{"formula": "AuRb3I2", "sg": "No. 139", "xc": "HISS+SOC", "calculated smallest valence-to-conduction band gap at the same k-point [eV]": 3.492, "isotropic shear modulus μ (Hill approximation) [GPa]": 5.08, "E_VRH [GPa]": 13.02, "elastic modulus C11 [GPa]": 16.41, "elastic modulus C12 [GPa]": 10.64, "elastic modulus C13 [GPa]": 2.79}
{"formula": "Zn2Rb2OSe2", "sg": "No. 12", "case": "-2% strain applied along the [100] axis", "xc": "PBEsol", "calculated smallest valence-to-conduction band gap at the same k-point [eV]": 1.958}
{"formula": "Ca4AsPO", "sg": "I4mm", "xc": "M05-2X", "calculated smallest valence-to-conduction band gap at the same k-point [eV]": 4.678}
{"formula": "BiFrN2", "sg": "No. 227", "case": "fixed FrNbN2 cell", "xc": "M08-SO", "calculated smallest valence-to-conduction band gap at the same k-point [eV]": 2.492}
{"formula": "Al2Ga3BAs6", "sg": "No. 156", "xc": "LDA (VWN)", "remark": "doubtful: the gap is so narrow that the bands may be crossed or inverted", "calculated smallest valence-to-conduction band gap at the same k-point [eV]": 0.057}
{"formula": "Bi2BaO4", "sg": "No. 12", "case": "+1.2% equibiaxial strain in (100)", "xc": "r²SCAN+D3(BJ)", "calculated smallest valence-to-conduction band gap at the same k-point [eV]": 3.077}
{"formula": "SnBaSb2O8", "sg": "No. 164", "xc": "HSE06", "calculated smallest valence-to-conduction band gap at the same k-point [eV]": 3.216}
{"formula": "AlBN2", "sg": "No. 26", "case": "under 6 GPa", "xc": "M05", "calculated smallest valence-to-conduction band gap at the same k-point [eV]": 7.188}
{"formula": "GaZn2LiS4", "sg": "No. 121", "xc": "HSE06", "calculated smallest valence-to-conduction band gap at the same k-point [eV]": 3.685, "directional harmonic mean hole mass ⟨1/mh*⟩⁻¹ [m₀]": 0.581, "isotropic shear modulus μ (Hill approximation) [GPa]": 29.71, "E_VRH [GPa]": 76.72, "elastic modulus C11 [GPa]": 85.29, "elastic modulus C12 [GPa]": 45.75}
{"formula": "Al3P2As", "sg": "No. 44", "xc": "PBEsol+D3(BJ)", "calculated smallest valence-to-conduction band gap at the same k-point [eV]": 1.483}
{"formula": "CuC2NH2Br", "sg": "No. 2", "case": "-2.4% equibiaxial strain in (010)", "xc": "DSH+SOC", "calculated smallest valence-to-conduction band gap at the same k-point [eV]": 3.803}
{"formula": "PdSeO4", "sg": "No. 15", "xc": "DSH", "calculated smallest valence-to-conduction band gap at the same k-point [eV]": 5.534}
{"formula": "ZrSiC2", "sg": "No. 156", "case": "-1.2% equibiaxial strain in (0001)", "xc": "GW (G0W0 from r²SCAN)", "calculated smallest valence-to-conduction band gap at the same k-point [eV]": 0.989}
{"formula": "Cs2OsO2F4", "sg": "C2/m", "xc": "r2SCAN", "calculated smallest valence-to-conduction band gap at the same k-point [eV]": 1.651}
{"formula": "zinc-blende CdTe", "sg": "F-43m", "case": "+1% uniaxial strain along [111]", "xc": "r2SCAN", "calculated smallest valence-to-conduction band gap at the same k-point [eV]": 1.119, "measured": "unstrained CdTe (zinc blende, F-43m): band gap 1.5 eV"}
{"formula": "ZnMgK2STe2", "sg": "No. 8", "xc": "DSH+SOC", "calculated smallest valence-to-conduction band gap at the same k-point [eV]": 3.632}
{"formula": "ZnMg3RbPAs2", "sg": "No. 25", "case": "fixed CsMg3ZnPAs2 cell", "xc": "HSE06", "calculated smallest valence-to-conduction band gap at the same k-point [eV]": 1.800}
{"formula": "SnGe2SiO8", "sg": "No. 81", "xc": "AM05", "calculated smallest valence-to-conduction band gap at the same k-point [eV]": 3.393}
{"formula": "In4PAsSb2", "sg": "No. 25", "case": "(001) in-plane biaxial strain of +1%, no out-of-plane cell relaxation", "xc": "HSE06", "calculated smallest valence-to-conduction band gap at the same k-point [eV]": 0.263}
{"formula": "Al2BiLaO6", "sg": "No. 44", "case": "under uniaxial strain of +3% in the [100] direction, other dimensions fixed", "xc": "HSE06", "calculated smallest valence-to-conduction band gap at the same k-point [eV]": 5.095, "ΔE vs. the undeformed cell [meV atom⁻¹]": 10.06, "axial stress under uniaxial loading (tensile positive) [GPa]": 9.524}
{"formula": "CuYSTe", "sg": "No. 166", "xc": "HSE06", "calculated smallest valence-to-conduction band gap at the same k-point [eV]": 2.196}
{"formula": "TaTiLaO6", "sg": "No. 163", "case": "+0.5% equibiaxial strain in (0001)", "xc": "r2SCAN", "calculated smallest valence-to-conduction band gap at the same k-point [eV]": 3.997}
{"formula": "BeMgSn2As4", "sg": "I-42m", "xc": "HSE06", "calculated smallest valence-to-conduction band gap at the same k-point [eV]": 0.917, "directional harmonic mean hole mass ⟨1/mh*⟩⁻¹ [m₀]": 0.165}
{"formula": "Mg4TeSe3", "sg": "Pm-3m", "case": "+2% biaxial strain in the (111) plane, other dimensions held", "xc": "mBEEF", "calculated smallest valence-to-conduction band gap at the same k-point [eV]": 1.709}